Relaxed structures from a DFT study of Cd on Si's site at the 90° Shockley partial in Si (Fd-3m)

They can include metastable forms and reference structures, such as a clean host or a free molecule. Learned potentials proposed many of the starting structures, and made any amorphous part.

The defect in the dipole's cell (CdSi575), relaxed in r2SCAN:
576
Lattice="18.8433 -18.9121 -0.0004 21.0148 18.9121 -0.0003 0 0 15.3992" pbc="T T T"
Si 16.456 -12.985 0.048
Si 23.081 -12.995 0.046
Si 18.671 -12.201 0.041
Si 25.255 -12.166 0.037
Si 11.932 -9.837 0.033
Si 18.64 -9.841 -0.001
Si 14.172 -9.04 0.001
Si 9.706 -5.775 0.048
Si 30.721 5.81 0.044
Si 32.951 6.676 0.05
Si 21.786 9.854 0.001
Si 28.495 9.876 0.032
Si 15.163 12.167 0.03
Si 21.749 12.215 0.039
Si 17.335 13.002 0.039
Si 23.963 13.006 0.049
Si 21.001 -16.151 0.103
Si 16.551 -15.345 0.089
Si 7.473 -6.64 0.051
Si 9.695 -3.362 0.069
Si 31.81 -2.937 0.075
Si 5.06 -2.743 0.11
Si 35.355 2.764 0.101
Si 8.648 2.894 0.129
Si 30.728 3.392 0.059
Si 4.336 3.566 0.103
Si 17.229 15.355 0.093
Si 23.862 15.365 0.092
Si 19.406 16.164 0.098
Si 37.93 -0.39 0.184
Si 2.469 0.405 0.193
Si 35.67 0.404 0.237
Si 4.729 -0.389 0.262
Si 31.418 -0.651 0.405
Si 9.088 0.617 0.536
Si 29.208 -0.687 1.21
Si 11.361 0.627 1.425
Si 28.663 -2.91 1.717
Si 15.758 -0.394 1.694
Si 26.375 -5.93 1.84
Si 26.446 -3.59 1.796
Si 13.154 -3.465 1.825
Si 19.914 -3.54 1.834
Si 15.457 -2.737 1.822
Si 22.157 -2.74 1.829
Si 22.512 -0.396 1.804
Si 18.024 0.396 1.762
Si 24.836 0.379 1.793
Si 18.3 2.745 1.82
Si 11.779 2.907 1.785
Si 20.538 3.549 1.837
Si 13.995 3.592 1.804
Si 14.057 5.93 1.842
Si 15.297 -9.83 1.93
Si 21.946 -9.848 1.919
Si 28.519 -9.807 1.864
Si 17.529 -9.052 1.919
Si 24.144 -9.045 1.907
Si 30.731 -6.796 1.852
Si 17.564 -6.688 1.878
Si 24.168 -6.701 1.867
Si 19.799 -5.901 1.871
Si 13.09 -5.843 1.88
Si 25.042 2.746 1.863
Si 27.328 3.528 1.854
Si 20.64 5.91 1.871
Si 27.348 5.901 1.87
Si 16.262 6.702 1.866
Si 22.873 6.702 1.884
Si 9.686 6.791 1.86
Si 16.281 9.046 1.904
Si 22.901 9.067 1.92
Si 11.903 9.8 1.862
Si 18.477 9.854 1.916
Si 25.13 9.859 1.931
Si 17.686 -16.139 2.023
Si 19.885 -15.349 2.02
Si 13.092 -13.004 1.981
Si 19.783 -12.994 1.972
Si 15.319 -12.203 1.966
Si 21.982 -12.202 1.965
Si 10.821 -9.004 1.958
Si 10.831 -6.604 1.96
Si 32.907 -5.984 1.962
Si 6.316 -5.877 1.983
Si 32.839 -3.652 2.027
Si 6.24 -3.506 2.021
Si 34.967 -2.753 2.026
Si 8.463 -2.644 2.031
Si 31.945 2.68 2.021
Si 5.435 2.768 2.038
Si 34.172 3.53 2.011
Si 7.566 3.656 2.042
Si 7.507 5.986 1.969
Si 29.608 6.662 1.957
Si 29.615 9.059 1.955
Si 18.435 12.209 1.958
Si 25.103 12.229 1.968
Si 20.633 13.006 1.969
Si 20.523 15.362 2.015
Si 22.721 16.157 2.024
Si 1.395 -0.397 2.111
Si 38.998 0.411 2.106
Si 34.594 -0.405 2.188
Si 5.799 0.422 2.211
Si 32.295 0.324 2.323
Si 8.081 -0.308 2.395
Cd 28.274 0.484 3.201
Si 12.381 -0.302 3.42
Si 14.678 0.406 3.593
Si 29.607 -3.749 3.706
Si 25.404 -2.827 3.74
Si 12.029 -2.641 3.742
Si 19.107 -0.398 3.689
Si 21.371 0.408 3.697
Si 15.006 2.748 3.72
Si 17.229 3.539 3.746
Si 10.775 3.754 3.736
Si 18.632 -9.848 3.85
Si 25.222 -9.834 3.838
Si 20.847 -9.064 3.84
Si 27.419 -9.061 3.791
Si 20.874 -6.709 3.801
Si 27.415 -6.742 3.773
Si 14.21 -6.646 3.81
Si 29.629 -6.055 3.762
Si 16.463 -5.891 3.798
Si 23.088 -5.924 3.793
Si 23.182 -3.578 3.759
Si 16.563 -3.531 3.753
Si 18.826 -2.747 3.753
Si 25.815 -0.538 3.768
Si 21.631 2.76 3.756
Si 28.502 2.884 3.811
Si 23.894 3.549 3.764
Si 17.33 5.895 3.785
Si 23.984 5.915 3.803
Si 10.781 6.058 3.773
Si 13.001 6.733 3.771
Si 19.545 6.7 3.799
Si 26.235 6.693 3.813
Si 13.002 9.052 3.788
Si 19.573 9.059 3.836
Si 15.197 9.832 3.833
Si 21.787 9.854 3.849
Si 16.544 -15.348 3.94
Si 16.45 -12.988 3.898
Si 23.08 -12.996 3.896
Si 18.665 -12.206 3.891
Si 25.254 -12.167 3.888
Si 11.951 -9.802 3.884
Si 14.186 -9.02 3.851
Si 7.475 -6.642 3.903
Si 9.707 -5.776 3.899
Si 9.696 -3.363 3.919
Si 31.719 -2.866 3.946
Si 30.785 3.518 3.915
Si 30.767 5.892 3.896
Si 32.983 6.728 3.9
Si 26.257 9.072 3.852
Si 28.497 9.873 3.883
Si 15.162 12.167 3.878
Si 21.75 12.214 3.888
Si 17.333 13.003 3.887
Si 23.964 13.006 3.898
Si 17.227 15.357 3.937
Si 23.863 15.365 3.941
Si 19.404 16.164 3.946
Si 21.001 -16.152 3.952
Si 5.061 -2.743 3.959
Si 37.921 -0.392 4.036
Si 2.47 0.404 4.042
Si 35.345 2.765 3.952
Si 8.649 2.894 3.979
Si 4.336 3.565 3.953
Si 4.73 -0.389 4.112
Si 35.657 0.407 4.091
Si 31.149 -0.591 4.258
Si 9.091 0.617 4.386
Si 11.364 0.627 5.274
Si 28.843 -0.682 5.397
Si 15.756 -0.394 5.542
Si 28.604 -2.975 5.648
Si 22.414 -0.391 5.629
Si 18.022 0.395 5.606
Si 24.676 0.4 5.591
Si 11.78 2.907 5.634
Si 28.519 -9.806 5.714
Si 30.728 -6.795 5.696
Si 17.56 -6.69 5.729
Si 24.148 -6.723 5.727
Si 26.356 -5.978 5.71
Si 19.793 -5.904 5.722
Si 13.09 -5.844 5.731
Si 26.392 -3.653 5.686
Si 13.154 -3.466 5.676
Si 19.902 -3.544 5.685
Si 15.457 -2.738 5.671
Si 22.139 -2.743 5.678
Si 18.298 2.744 5.667
Si 25.005 2.755 5.677
Si 20.535 3.55 5.681
Si 13.996 3.592 5.653
Si 27.288 3.562 5.697
Si 14.058 5.929 5.691
Si 20.639 5.91 5.718
Si 16.263 6.7 5.714
Si 22.872 6.704 5.731
Si 9.687 6.791 5.71
Si 11.902 9.801 5.708
Si 13.091 -12.999 5.831
Si 19.78 -12.998 5.822
Si 15.319 -12.203 5.82
Si 21.978 -12.209 5.816
Si 21.938 -9.858 5.772
Si 15.295 -9.831 5.781
Si 17.527 -9.053 5.771
Si 24.135 -9.061 5.763
Si 10.82 -9.004 5.812
Si 10.83 -6.604 5.814
Si 32.899 -5.971 5.798
Si 6.316 -5.877 5.833
Si 27.334 5.922 5.759
Si 7.508 5.986 5.819
Si 29.604 6.663 5.813
Si 16.282 9.045 5.752
Si 22.901 9.068 5.769
Si 29.613 9.061 5.814
Si 18.477 9.854 5.764
Si 25.13 9.86 5.781
Si 18.436 12.21 5.805
Si 25.104 12.229 5.817
Si 20.633 13.005 5.817
Si 17.685 -16.141 5.871
Si 19.884 -15.352 5.869
Si 32.823 -3.633 5.857
Si 6.242 -3.507 5.87
Si 34.959 -2.756 5.864
Si 8.465 -2.644 5.88
Si 31.944 2.699 5.865
Si 5.436 2.768 5.888
Si 34.174 3.536 5.868
Si 7.567 3.656 5.892
Si 20.524 15.361 5.862
Si 22.721 16.156 5.872
Si 1.396 -0.398 5.959
Si 34.528 -0.418 6.001
Si 38.998 0.411 5.951
Si 32.197 0.327 6.147
Si 5.801 0.422 6.06
Si 8.084 -0.308 6.245
Si 12.381 -0.302 7.27
Si 27.947 0.348 7.324
Si 14.678 0.405 7.442
Si 19.084 -0.4 7.545
Si 25.688 -0.407 7.514
Si 27.423 -9.071 7.648
Si 27.424 -6.755 7.636
Si 29.643 -6.081 7.621
Si 16.454 -5.9 7.649
Si 23.091 -5.901 7.645
Si 29.646 -3.779 7.595
Si 16.554 -3.537 7.604
Si 23.187 -3.545 7.612
Si 18.816 -2.751 7.605
Si 25.405 -2.759 7.592
Si 12.028 -2.641 7.593
Si 21.337 0.41 7.555
Si 15.007 2.746 7.569
Si 28.386 2.687 7.6
Si 21.621 2.762 7.605
Si 17.23 3.536 7.595
Si 23.886 3.55 7.605
Si 10.777 3.753 7.586
Si 17.331 5.893 7.633
Si 10.783 6.057 7.623
Si 13.002 6.734 7.619
Si 19.545 6.699 7.647
Si 13.002 9.054 7.635
Si 16.452 -12.987 7.749
Si 23.08 -12.997 7.747
Si 18.668 -12.204 7.742
Si 25.255 -12.169 7.74
Si 11.93 -9.837 7.735
Si 18.635 -9.844 7.701
Si 25.224 -9.838 7.692
Si 20.85 -9.056 7.692
Si 14.17 -9.041 7.702
Si 14.199 -6.661 7.661
Si 20.878 -6.698 7.654
Si 30.715 5.815 7.748
Si 23.978 5.918 7.653
Si 26.221 6.72 7.678
Si 19.573 9.058 7.684
Si 26.25 9.091 7.713
Si 15.196 9.836 7.677
Si 21.787 9.854 7.698
Si 28.494 9.878 7.738
Si 15.159 12.173 7.717
Si 21.751 12.214 7.736
Si 17.332 13.004 7.732
Si 23.965 13.006 7.747
Si 21.002 -16.152 7.801
Si 16.548 -15.348 7.789
Si 7.474 -6.639 7.755
Si 9.706 -5.775 7.75
Si 9.696 -3.361 7.77
Si 31.76 -2.881 7.808
Si 5.062 -2.744 7.808
Si 35.348 2.765 7.798
Si 8.65 2.894 7.829
Si 30.722 3.397 7.767
Si 4.336 3.564 7.803
Si 32.948 6.676 7.752
Si 17.224 15.358 7.781
Si 23.864 15.364 7.789
Si 19.402 16.164 7.789
Si 37.9 -0.394 7.864
Si 2.473 0.404 7.888
Si 35.623 0.4 7.908
Si 4.732 -0.39 7.96
Si 31.295 -0.6 8.189
Si 9.092 0.617 8.237
Si 29.043 -0.625 9.107
Si 11.366 0.626 9.126
Si 15.75 -0.395 9.396
Si 26.422 -3.6 9.518
Si 13.151 -3.469 9.526
Si 19.896 -3.544 9.537
Si 28.632 -2.907 9.476
Si 15.453 -2.739 9.523
Si 22.13 -2.74 9.532
Si 22.395 -0.388 9.481
Si 18.012 0.396 9.464
Si 24.643 0.411 9.451
Si 18.295 2.745 9.519
Si 24.973 2.757 9.536
Si 11.782 2.907 9.485
Si 27.271 3.501 9.538
Si 13.999 3.588 9.502
Si 20.532 3.551 9.534
Si 14.06 5.925 9.538
Si 15.293 -9.834 9.631
Si 21.945 -9.85 9.621
Si 28.523 -9.813 9.568
Si 17.525 -9.054 9.62
Si 24.141 -9.047 9.611
Si 30.741 -6.805 9.556
Si 17.558 -6.692 9.58
Si 24.161 -6.704 9.573
Si 19.79 -5.903 9.573
Si 26.366 -5.938 9.55
Si 13.086 -5.848 9.582
Si 20.635 5.911 9.571
Si 27.335 5.883 9.586
Si 16.265 6.698 9.561
Si 22.867 6.703 9.582
Si 9.689 6.786 9.562
Si 16.284 9.042 9.595
Si 22.898 9.068 9.62
Si 11.907 9.792 9.562
Si 18.479 9.852 9.612
Si 25.124 9.869 9.639
Si 17.687 -16.14 9.719
Si 19.886 -15.35 9.718
Si 13.089 -13.009 9.681
Si 19.783 -12.995 9.672
Si 15.317 -12.205 9.668
Si 21.981 -12.203 9.665
Si 10.814 -9.015 9.661
Si 10.827 -6.611 9.663
Si 32.914 -5.985 9.652
Si 6.314 -5.875 9.685
Si 32.852 -3.652 9.715
Si 6.24 -3.505 9.722
Si 34.979 -2.758 9.72
Si 8.463 -2.643 9.731
Si 31.955 2.669 9.72
Si 5.436 2.767 9.738
Si 34.176 3.531 9.714
Si 7.567 3.654 9.742
Si 7.509 5.984 9.67
Si 29.595 6.644 9.663
Si 29.609 9.048 9.662
Si 18.438 12.207 9.65
Si 25.099 12.236 9.672
Si 20.634 13.004 9.664
Si 20.526 15.361 9.706
Si 22.722 16.157 9.718
Si 1.391 -0.397 9.797
Si 38.991 0.41 9.783
Si 34.603 -0.41 9.88
Si 5.799 0.422 9.91
Si 32.324 0.324 10.042
Si 8.082 -0.308 10.095
Si 12.383 -0.303 11.124
Si 28.036 0.324 11.084
Si 25.752 -0.397 11.324
Si 14.681 0.405 11.3
Si 29.65 -3.756 11.422
Si 25.424 -2.743 11.434
Si 12.028 -2.642 11.444
Si 19.085 -0.399 11.4
Si 21.337 0.411 11.413
Si 15.008 2.748 11.422
Si 28.398 2.663 11.444
Si 10.777 3.751 11.436
Si 18.638 -9.841 11.55
Si 25.226 -9.833 11.539
Si 20.853 -9.051 11.541
Si 27.423 -9.06 11.492
Si 14.198 -6.663 11.511
Si 20.885 -6.692 11.501
Si 27.425 -6.74 11.475
Si 29.643 -6.062 11.462
Si 16.453 -5.9 11.499
Si 23.099 -5.891 11.492
Si 16.553 -3.538 11.455
Si 23.203 -3.534 11.455
Si 18.814 -2.75 11.457
Si 21.616 2.762 11.459
Si 17.232 3.537 11.45
Si 23.876 3.554 11.469
Si 17.33 5.895 11.487
Si 23.974 5.917 11.505
Si 10.784 6.054 11.474
Si 13.005 6.724 11.468
Si 19.545 6.697 11.502
Si 26.226 6.691 11.516
Si 13.01 9.04 11.483
Si 19.571 9.058 11.537
Si 15.204 9.822 11.525
Si 16.552 -15.344 11.638
Si 16.455 -12.985 11.598
Si 23.081 -12.995 11.596
Si 18.67 -12.201 11.591
Si 25.255 -12.166 11.588
Si 11.929 -9.84 11.584
Si 14.169 -9.043 11.552
Si 7.473 -6.644 11.604
Si 9.705 -5.778 11.599
Si 9.695 -3.364 11.62
Si 35.356 2.765 11.649
Si 30.729 3.388 11.613
Si 30.717 5.806 11.597
Si 32.949 6.672 11.601
Si 26.253 9.072 11.554
Si 21.785 9.851 11.551
Si 28.493 9.871 11.585
Si 15.176 12.154 11.564
Si 21.748 12.214 11.588
Si 17.343 12.998 11.582
Si 23.959 13.012 11.599
Si 17.245 15.351 11.631
Si 23.858 15.369 11.64
Si 19.417 16.163 11.64
Si 21.001 -16.151 11.651
Si 31.778 -2.896 11.653
Si 5.058 -2.742 11.658
Si 37.943 -0.391 11.723
Si 2.462 0.403 11.735
Si 8.649 2.893 11.679
Si 4.336 3.565 11.652
Si 4.725 -0.389 11.808
Si 35.693 0.408 11.771
Si 31.333 -0.613 12.027
Si 9.09 0.617 12.086
Si 29.066 -0.617 12.906
Si 11.362 0.626 12.976
Si 28.657 -2.899 13.322
Si 15.761 -0.395 13.253
Si 22.434 -0.386 13.323
Si 18.03 0.394 13.327
Si 24.696 0.408 13.284
Si 11.78 2.906 13.336
Si 28.522 -9.809 13.413
Si 30.747 -6.815 13.385
Si 17.562 -6.689 13.428
Si 24.168 -6.698 13.419
Si 19.795 -5.9 13.421
Si 26.374 -5.93 13.395
Si 13.087 -5.848 13.431
Si 26.443 -3.591 13.358
Si 13.152 -3.468 13.377
Si 19.905 -3.541 13.383
Si 15.455 -2.739 13.375
Si 22.141 -2.735 13.376
Si 18.301 2.744 13.375
Si 24.988 2.755 13.385
Si 20.54 3.546 13.395
Si 27.284 3.494 13.386
Si 13.997 3.591 13.354
Si 14.058 5.929 13.393
Si 20.639 5.907 13.425
Si 27.341 5.877 13.432
Si 16.263 6.701 13.416
Si 22.872 6.697 13.441
Si 9.687 6.789 13.409
Si 11.91 9.786 13.401
Si 13.093 -13.007 13.53
Si 19.785 -12.993 13.521
Si 15.319 -12.203 13.517
Si 21.983 -12.201 13.514
Si 15.295 -9.833 13.48
Si 21.947 -9.847 13.469
Si 17.527 -9.052 13.469
Si 10.815 -9.015 13.51
Si 24.144 -9.042 13.459
Si 10.828 -6.611 13.512
Si 32.925 -6.008 13.491
Si 6.313 -5.875 13.532
Si 32.879 -3.683 13.545
Si 7.508 5.985 13.518
Si 29.598 6.642 13.51
Si 16.282 9.046 13.453
Si 29.61 9.047 13.509
Si 22.9 9.064 13.473
Si 18.477 9.854 13.466
Si 25.126 9.864 13.479
Si 18.437 12.208 13.507
Si 25.1 12.233 13.516
Si 20.633 13.005 13.519
Si 17.69 -16.139 13.571
Si 19.888 -15.349 13.568
Si 6.239 -3.505 13.57
Si 34.994 -2.764 13.562
Si 8.462 -2.643 13.58
Si 31.963 2.667 13.569
Si 5.434 2.768 13.588
Si 34.181 3.532 13.562
Si 7.566 3.655 13.591
Si 20.524 15.362 13.564
Si 22.72 16.158 13.575
Si 1.397 -0.396 13.659
Si 34.639 -0.413 13.713
Si 39.003 0.412 13.651
Si 5.795 0.422 13.759
Si 8.079 -0.308 13.943
Si 32.377 0.325 13.858
Si 28.087 0.315 14.886
Si 12.38 -0.302 14.971
Si 14.676 0.406 15.146
Si 29.676 -3.791 15.249
Si 25.804 -0.401 15.17
Si 27.423 -9.06 15.339
Si 20.888 -6.691 15.349
Si 27.431 -6.742 15.319
Si 29.657 -6.087 15.295
Si 16.457 -5.898 15.348
Si 23.103 -5.89 15.339
Si 16.561 -3.535 15.305
Si 23.211 -3.533 15.299
Si 18.826 -2.749 15.307
Si 25.432 -2.742 15.272
Si 12.027 -2.641 15.292
Si 19.125 -0.4 15.259
Si 21.401 0.402 15.277
Si 15.006 2.748 15.272
Si 28.409 2.658 15.297
Si 21.64 2.757 15.317
Si 17.229 3.539 15.299
Si 23.909 3.532 15.336
Si 10.775 3.754 15.285
Si 17.33 5.896 15.337
Si 10.782 6.058 15.323
Si 13.001 6.735 15.321
Si 13.002 9.054 15.338
Si 25.226 -9.833 15.387
Si 20.855 -9.05 15.389
Si 14.202 -6.66 15.36
Si 23.987 5.905 15.361
Si 19.544 6.699 15.351
Si 26.23 6.704 15.357
Si 19.572 9.059 15.387
Si 26.254 9.08 15.397
Si 15.198 9.833 15.383
